According to r²SCAN, B30Ba4Li5 (No. 83) has an enthalpy of formation of -0.39 eV/atom. At the r²SCAN level, the (211) surface of ScTi3Mn4 (Im-3m) (remark: perhaps lowered by a distortion) shows a surface energy γ of 1.60 J m⁻². According to r²SCAN, Al3Fe2 (No. 139) has a largest atomic magnetic moment of 1.23 μ_B, a μ_0M of 0.00 T, a Fermi-level spin polarization magnitude of 0.00 % and an E(lowest non-FM order) − E(FM) of -76.5 meV per magnetic atom. According to r²SCAN, B2Co5Si (No. 140) (remark: the magnetic order is undecided) has a largest atomic magnetic moment of 1.25 μ_B, a μ_0M of 0.86 T, a Fermi-level spin polarization magnitude of 3 % and an E(lowest non-FM order) − E(FM) of 2 meV per magnetic atom. At the HSE06 level, SiTe2 (No. 72) shows a calculated minimum direct band gap of 1.15 eV. According to r2SCAN+rVV10, Br3I6Rb3Sb2 (No. 164) has a net magnetization of 0.00 Bohr magnetons per atom. At the r2SCAN+rVV10 level, Sb3Sc2Si5 (No. 2) shows a crystal density of 4.14 g cm⁻³, a signed distance to the hull of all other phases (positive above) of 104 meV/atom, a crystal binding energy relative to isolated atoms of 4.44 eV/atom and a total density of states (TDOS) at E_F of 0.08 per eV per atom. According to the RPA on formation and cohesion (on r2SCAN's orbitals), CO (Pnma) has an E_coh (RPA) of 5.37 eV/atom and a compound formation energy from RPA total energies of -0.59 eV/atom. According to r²SCAN, InO2Ta (No. 6) has a mean atomic volume of 17.2 Å³ per atom. According to r2SCAN+U, AsCo4O7 (No. 216) has a mean atomic volume of 11.9 Å³ per atom. According to r²SCAN, Sc2NbO5 (Pnnm) has a mean atomic volume of 13.0 Å³ per atom. At the r²SCAN level, CaSi2Sr4 (No. 15) shows a crystal density of 2.95 g cm⁻³, a signed distance to the hull of all other phases (positive above) of 60 meV/atom, a crystal binding energy relative to isolated atoms of 3.03 eV/atom and a total density of states (TDOS) at E_F of 0.11 per eV per atom.